Calculated properties

Si0.5Ge0.5(100) (2×1) reconstruction with one H on each atom of the dimers, etch step F2(g) → F (on a further Si) + F (on its neighbour Si), with the surface's Si-Si and Ge-Si parted (the first reaction of F2 near the Ge-Si back bond of (*Si)2(*SiH)GeH), Si site with initial d(Si–Si) = 2.36, 2.36, 2.39 Å and d(Si–Ge) = 2.41 Å, 1.22 nm² supercell by RPBE//r²SCAN+rVV10 (remark: not checked against measurements; one random arrangement of the alloy) → reaction energy from the separated reactants to the product -4.55 eV
bare a-Al2O3, ligand transfer O* + SO2Cl2 → O-SO2Cl* + Cl*, which hands Cl to a top Al atom (originally bonded to 3 O), periodic surface cell, 1.11 nm² in area by ωB97M-V//r²SCAN+rVV10 (remark: not checked against measurements; one patch of a glass that a learned potential made) → ΔE_ads before reaction (negative if bound) -0.96 eV, reaction energy from the separated reactants to the product -2.86 eV, E_rxn at the lowest-energy site found, separated reactants → product -2.93 eV
CuAl2 [I4/mcm], free-standing 0.57 nm thick (110) film, 5 atomic layers, both faces Al-terminated and cut 1.35 Å above the next Al layer, 300 K, current along [001] by PBEsol on rescaled r²SCAN geometries (remark: not checked against measurements) → Sharvin conductance per unit width 6.88 G₀/nm, specific ballistic conductance Gb/A 0.940 ×10¹⁵ S/m², ballistic conductance per unit area relative to bulk 0.822, CRTA conductivity divided by the bulk value at identical τ 0.495
gas-phase reaction ZnMe(Me-amd) → Zn(Me-amd) + Me, Me-amd: N,N'-dimethylacetamidinato by a collision-limit estimate on CCSD(T)//PBE0-D3(BJ) (remark: not checked against measurements) → upper limit of log10 k∞ (k∞ in s⁻¹) at 200 °C -17.3, upper limit of log10 k∞ (k∞ in s⁻¹) at 300 °C -11.1, upper limit of log10 k∞ (k∞ in s⁻¹) at 400 °C -6.8
bare Mo(110) substrate, ordered monolayer of the phosphonic acid C10H6F17O3P (R-PO(OH)2 → RPO3* + H2, R = 1H,1H,2H,2H-perfluorodecyl), packing density 2.86 molecules/nm², 1 per supercell by optB88-vdW on rev-vdW-DF2 geometries (remark: this kind of calculation missed its lab check; such changes were mostly too negative; noisy by about 0.05 eV) → change in work function after coating (Δφ) -0.81 eV
Ru(0001)-(2×2) with 0.25 ML of O in hcp sites, Cl atom (bonded to 3 Ru of the surface; one of 2 alike) of reacted Si(nPr)Cl3 (split into C3H7ClSi (on O and Ru) and 2 × Cl (on Ru)), at a coverage of 0.99/nm² by RPBE ΔSCF on r²SCAN+rVV10 geometries (remark: not checked against measurements; other products may be lower) → core-level Cl 2p3/2 binding-energy shift (relative to Cl bonded to Si in gaseous Si(nPr)Cl3, after adding the adsorbate-free surface's work function) -2.47 eV
cyclo-C(CH2CH3)(O)CHCHCHCH adsorbed on Rh(211) by rev-vdW-DF2 → nearest surface Rh distance from adsorbate O 2.04 Å, nearest surface Rh distance from adsorbate C 2.14 Å, largest C-C bond length inside the adsorbate 1.54 Å, d(C–O) in the adsorbate 1.46 Å
C [No. 227], interstitial oxygen (O_{i}), electrically neutral by PBEsol (partly with r²SCAN force constants) + T-matrix (remark: not checked against measurements; from a small supercell, whose images affect the defect strongly) → phonon-scattering resonance frequency f_res 4.1 THz
reaction C2H4* → 2 CH2* on Si-terminated tetragonal WSi2(112) by rev-vdW-DF2 (remark: not checked against measurements; the surface itself rearranges) → reaction energy with each species adsorbed separately 0.13 eV
a Si vacancy near the interface of HfO2 on Si(001), 1.7 Å into the Si from interface 1, the upper (001) face of Si against HfO2, at a site bonded to 4 Si by HSE06 (remark: one site in one model; one charge is only metastable; includes a wider rearrangement of the stack; not converged with the cell's size; this method missed its lab check; includes rebonding) → optical (vertical) transition level ε_opt(0→+1) above the valence band edge of Si 0.01 eV, Franck-Condon relaxation energy in charge state +1 after the vertical transition from 0 1.31 eV, total mass-weighted displacement, +1/0 16.4 amu^½ Å
[NbOF4(H2O)]− in water, distorted octahedral, S = 0 by ωB97M-V/SMD//B3LYP-D4 with no outer waters → Nb partial atomic charge (IAO) 1.97 e, mean q_IAO per F ligand -0.59 e, oxo ligand charge (IAO) -0.72 e, intrinsic atomic orbital (IAO) charge of the aqua ligand 0.10 e, q_IAO(most positive H) 0.429 e
periclase (MgO), magnesium monovacancy (V_{Mg}), charge +2, spin 2, about D4h symmetry, nucleus: Mg with 6 O at 2.06 to 2.13 Å, 2.13 Å from the atom with the most spin, mean of 4 alike by HSE06 (remark: HSE06, which gave the structure, may spread the hole too far; the isotropic part lacks core polarization) → principal value of A(²⁵Mg) with the lowest magnitude 0.85 MHz, magnesium-25 hyperfine interaction along the principal axis of second-strongest coupling 0.93 MHz, ²⁵Mg principal hyperfine coupling constant of largest magnitude 1.07 MHz
gas-phase DI process e⁻ + RuH2(CO)3 → RuH2(CO)2⁺ + CO + 2e⁻ accompanied by isomerization of the fragment ion by PBE0-D3(BJ)//ωB97X-D3(BJ) (remark: not checked against measurements) → thermodynamic energy threshold E_thr at 0 K 9.87 eV
an isolated pair of neutral Os and Au atoms, lowest electronic state found, the interaction energy over the bare nuclei's repulsion by scalar-relativistic r²SCAN (remark: not checked against measurements) → screening function of the repulsive pair potential at 1 Å 0.00374, screening function of the repulsive pair potential at 1.1 Å 0.00255
InGaZnO4 [No. 10], nitrogen incorporated on the oxygen sublattice (N_{O}), cation-ordered cell, minimum-energy defect configuration for every charge state by r²SCAN (remark: the supercell may bias an open shell's anisotropy; not checked against measurements) → formation energy sensitivity to equibiaxial tensile strain in the (001) plane for the defect with charge 0, ∂E_form/∂ε 3 meV/%, ∂E_form/∂ε for [100] uniaxial loading with free lateral relaxation, tensile strain positive, charge 0 4 meV/%
gas-phase dissociation Sb(NMe2) → Sb + NMe2 by ωB97M-V//ωB97X-D3(BJ) (remark: not checked against measurements; a ground state's spin is unsure) → 0 K bond dissociation energy 1.88 eV
MoP [No. 187], vacancy-mediated migration of copper, substitutional on the Mo site, paired with V_Mo by RPBE on r²SCAN geometries (remark: not checked against measurements; a structure wasn't relaxed in its final electronic state; a saddle isn't fully relaxed; activation energies built on it missed their lab check) → Em in the (001) plane 3.72 eV, upper bound on the 3D migration barrier 4.77 eV, maximum saddle-point energy of the dopant-moving jumps, with the lowest dopant–vacancy pair as zero 0.28 eV
outward diffusion of N at the Si-terminated TaSi2(10-12) surface, 1.0 N atoms/nm², from its most stable site 2.15 to 4.3 Å deep to that up to 2.15 Å deep by RPBE + harmonic transition-state theory on rescaled rev-vdW-DF2 geometries and vibrations (remark: not checked against measurements; rough, as the saddle is mainly a motion of other atoms; the saddle leads to a state with a displaced host atom) → rate constant at 200 °C expressed as log₁₀(k/s⁻¹) 9.8, rate constant at 300 °C expressed as log₁₀(k/s⁻¹) 10.4, rate constant at 400 °C expressed as log₁₀(k/s⁻¹) 10.8
H adatom layer on the (111) face of nickel, slab area 0.85 × 10⁻¹⁴ cm² per cell by RPBE//rev-vdW-DF2 (remark: not checked against measurements) → mean formation energy per adsorbate at 1.2 per nm², against H2(g) -0.38 eV, mean formation energy per adsorbate at 4.7 per nm², against H2(g) -0.40 eV, mean formation energy per adsorbate at 7.1 per nm², against H2(g) -0.41 eV, mean formation energy per adsorbate at 9.4 per nm², against H2(g) -0.40 eV, mean formation energy per adsorbate at 11.8 per nm², against H2(g) -0.39 eV, mean formation energy per adsorbate at 14.2 per nm², against H2(g) -0.38 eV
splitting of the Si-H bond of the SiGe model compound Si(GeH3)(OH)2-H by the F⁻ anion in water, 3 extra explicit H2O, [etchant] = 1 M, associative pathway by ωB97M-V/SMD//B3LYP-D4 (remark: this method missed its lab check) → Gibbs free energy of the product complex relative to the separated reactants at 25 °C -63.7 kJ/mol
all-amorphous Al2O3-on-InGaZn4O7 stack, Al atom (bonded to 5 O at 1.80 to 2.10 Å; 4.1 Å from the defect's centre; 3.1 Å into the amorphous Al2O3 from the interface) at an O vacancy with added 2 H (charge +4; 0.3 Å into the amorphous InGaZn4O7 from the interface) in a stack by PBEsol ΔSCF on HSE06 geometries (remark: atoms' shifts narrowly missed their lab check; one small model of the interface; includes a wider rearrangement of the stack; atoms move off their sites; the passivant doesn't stay bonded at the defect; the frozen core made Al's shifts 12% off in test molecules) → core-level shift (CLS) of Al 2p from its mean binding energy inside the pristine (defect-free) amorphous Al2O3 1.82 eV, initial-state component of the Al 2p binding-energy shift, referenced to the average peak position inside the pristine a-Al2O3 1.96 eV, final-state term in ΔEB(Al 2p), taking the interior mean of the defect-free amorphous Al2O3 as zero -0.14 eV
the aqueous cleavage of the Si-N bond of Si(OH)2F-NHSiH3 (a cluster model of silicon nitride) by water, 3 further explicit waters, in pure water, associative path by r²SCAN-D4/SMD//B3LYP-D4 (remark: this method missed its lab check; in ωB97M-V/SMD it lies below a neighboring minimum, so is no barrier from that side) → relative free energy of the second transition structure (H transfer) at 25 °C, with the sum of the isolated reactants set to zero 31.0 kJ/mol
a single Ir adatom at a close-packed step of Cu(100) by transition-state theory on PBEsol with r²SCAN+rVV10's prefactor (remark: the same calculation in r2SCAN+rVV10 missed its lab check on barriers; the adatom is metastable, as it's lower once it enters or rearranges the surface) → hopping rate per path for step descent at 25 °C 1e-22 s⁻¹, hopping rate per path for step descent at 100 °C 9e-16 s⁻¹, hopping rate per path for step descent at 250 °C 7.6e-08 s⁻¹, hopping rate per path for step descent at 400 °C 0.0019 s⁻¹
(0001) plane of low quartz (α-SiO2) with a silanol number of 9.7 OH/nm² (all geminal), ordered monolayer of the silanetriol C10H7F17O3Si (O-H* + R-Si(OH)3 → O-Si(OH)2R* + H2O, R = 1H,1H,2H,2H-perfluorodecyl), packing density 3.25 molecules/nm², 2 per supercell by r²SCAN+rVV10 on rev-vdW-DF2 geometries (remark: not checked against measurements; the silanes aren't cross-linked) → reaction energy per molecule relative to the uncoated surface and gas-phase molecules (negative = favorable) -1.03 eV
amorphous form of In2O3, O atom (neighbours In at 2.07 Å (which has 5 O), In at 2.17 Å (6 O), In at 2.24 Å (6 O); 2.66 Å from the defect) at an O vacancy (charge +2; the missing O was bonded to 4 In; nearest metals In at 2.1 Å, In at 2.2 Å, In at 2.3 Å, In at 2.7 Å and In at 3.5 Å) by HSE06 on r²SCAN geometries (remark: such values missed their lab check; a learned potential made the glass; the structure isn't a minimum in HSE06; includes a lasting rearrangement of the glass) → oxygen-17 quadrupolar coupling C_Q 4.60 MHz, quadrupole asymmetry parameter η 0.70
antipolar orthorhombic Pbca HfO2 with a titanium cation fraction of 6.25%, in-plane lattice fixed to the polar phase's (111) plane at -3% biaxial strain, most stable orientation of this phase, one Hf30Ti2O64 special quasirandom structure by r²SCAN (remark: not checked against measurements) → min(apc, bpc, cpc) 4.938 Å, intermediate pseudo-cubic cell parameter 4.999 Å, longest pseudocubic axis 5.163 Å
free pair of neutral fluorine and mercury atoms, collision: head-on, energy: CM frame, electronic state: lowest found by scalar-relativistic ωB97M-V (remark: not checked against measurements) → minimum approach distance at an energy of 1 eV 1.633 Å, minimum approach distance at an energy of 3 eV 1.548 Å, minimum approach distance at an energy of 10 eV 1.392 Å, minimum approach distance at an energy of 30 eV 1.202 Å, minimum approach distance at an energy of 100 eV 0.957 Å, minimum approach distance at an energy of 300 eV 0.732 Å
amorphous HfO2 with 6.7 OH per nm², reaction [C2H3O2]* + Hf(MeCp)2Me2 → Me* + [C2H3O2]Hf(MeCp)2Me* (Hf(MeCp)2Me2 = dimethylbis(methylcyclopentadienyl)hafnium) at a full inhibitor layer of acetic acid (bound by AcOH + OH* → C2H3O2* + H2O; 6.7 per nm²), less one molecule per cell,, 1.19 nm² cell, gas at 10 Pa by transition-state theory on r²SCAN+rVV10 (remark: not checked against measurements; one patch of a glass that a learned potential made; with estimated vibrations) → log10(ν / s⁻¹) of the reaction out of the adsorbed state at 250 °C 12.4, base-10 logarithm of the unimolecular rate constant from the adsorbed state in s⁻¹ at 250 °C -3.9
H2 adsorbed on Ir(111) already carrying 23.3 B adatoms per square nanometre, slab area 1.03 × 10⁻¹⁴ cm² per cell by rev-vdW-DF2 (remark: the search may have missed a lower arrangement of the layer) → net Bader charge of the adsorbate -0.01 e, change in surface work function after adsorption -0.01 eV, highest adsorbate normal-mode frequency (harmonic approximation) 4260 1/cm
Sc:Hf0.5Zr0.5O2 in the antipolar Pbca phase, 12.5 cation% Sc, with compensating V_O on 3.12% of O sites, fully relaxed, single Hf14Zr14Sc4O62 SQS by r²SCAN+rVV10 (remark: not checked against measurements) → calculated electronic band gap (counting any defect levels) 4.13 eV
tetragonal (P42/nmc) ZrO2 with Al on 6.25% of the cation sites and compensating vacancies on 1.56% of the O sites, clamped to the polar phase's (111) plane at 0% biaxial strain, in its own lowest orientation, one quasi-random Zr30Al2O63 cell by r²SCAN+rVV10 → average volume per cation 33.54 Å^3, (σxx + σyy)/2 with z along the plane normal, tensile positive 1.7 GPa
gas-phase reaction cod → cyclo[CCCH2CH2CHCHCH2CH2] + H2, cod: 1,5-cyclooctadiene by ωB97M(2)//PBE0-D3(BJ) (remark: not checked against measurements) → 298 K enthalpy of reaction 195.4 kJ/mol